First-principles data

compound	symmetry	case	method	result
tetragonal CuTiZr₂	P4/mmm, tetragonal	+3% biaxial strain in the (100) plane	AM05	density of states N(E) averaged over approximately E_F ± 0.2 eV 0.863 states/eV per atom; Fermi velocity averaged over the Fermi surface 2.664 10⁵ m/s
SrYNO	P4/mmm	-	AM05	reciprocal of the direction-averaged inverse hole effective mass 0.283 m₀